Within r2SCAN+rVV10 and r2SCAN, CuH10C10P2O2I [C2] is found to have a hole polaron mass of 2.4 m_e.
Within r2SCAN+rVV10 and r2SCAN, NaCdSb [Pnma] is found to have a hole polaron mass of 0.38 m_e.
Cu3NbSe2S2 [Cmm2] was studied in DFT (r2SCAN), where its hole polaron mass equals 0.87 m_e.
Hf1 La1 O6 Ta1 [#163] was studied in DFT (r2SCAN), where its hole polaron mass equals 8.5 m_e.
Within DFT (r2SCAN), Ag1 Ga1 O4 Zn2 [#121] is found to have a hole polaron mass of 7.2 m_e.
Within DFT (r2SCAN), Ca5 N6 Si2 [#15] is found to have a hole polaron mass of 3.2 m_e.
ZrMo2O8 (zirconium(IV) molybdate) [#12] was studied in r2SCAN+rVV10 and r2SCAN, where its hole polaron mass equals 9.0 m_e.
Within DFT (r2SCAN), Zn3As2O6 [Pbam] is found to have a hole polaron mass of 5.8 m_e.
Within r2SCAN+rVV10 and r2SCAN, chalcopyrite copper aluminium ditelluride is found to have a hole polaron mass of 0.54 m_e.
Be1 Hg1 S2 [#122] was studied in DFT (r2SCAN), where its hole polaron mass equals 1.0 m_e.
Within r2SCAN+rVV10 and r2SCAN, Al1 Ga1 Mg1 Se2 Te2 [#5] is found to have a hole polaron mass of 0.66 m_e.
As1 Cd1 P1 Si1 [#9] was studied in DFT (r2SCAN), where its hole polaron mass equals 0.28 m_e.
Within DFT (r2SCAN), Ga2 Ge1 Se1 [#122] is found to have a hole polaron mass of 0.55 m_e.
BiTeO4 [C2] was studied in DFT (r2SCAN), where its hole polaron mass equals 4.0 m_e.
α-Cs3Sb2Cl9 [P-3m1] was studied in r2SCAN+rVV10 and r2SCAN, where its hole polaron mass equals 3.5 m_e.
Within r2SCAN+rVV10 and r2SCAN, Cs2AgAuCl6 [I4/mmm] is found to have a hole polaron mass of 0.48 m_e.
distorted antiperovskite Ca3AsN was studied in DFT (r2SCAN), where its hole polaron mass equals 0.60 m_e.
ordered SiSe1.5S0.5 [#8] was studied in r2SCAN+rVV10 and r2SCAN, where its hole polaron mass equals 1.9 m_e.
Within DFT (r2SCAN), spinel MgRh2O4 is found to have a hole polaron mass of 6.5 m_e.
Within r2SCAN+rVV10 and r2SCAN, Cu1 In1 S1 Te1 [#9] is found to have a hole polaron mass of 0.92 m_e.
S4 Sn1 Zr1 [#12] was studied in r2SCAN+rVV10 and r2SCAN, where its hole polaron mass equals 2.0 m_e.
Within DFT (r2SCAN), As4 Cd1 Ge2 Zn1 [#82] is found to have a hole polaron mass of 0.25 m_e.
Cd1 Mg1 Se4 Zn2 [#121] was studied in r2SCAN+rVV10 and r2SCAN, where its hole polaron mass equals 0.92 m_e.
ZnSnP2 (zinc tin diphosphide) [#115] was studied in DFT (r2SCAN), where its hole polaron mass equals 0.38 m_e.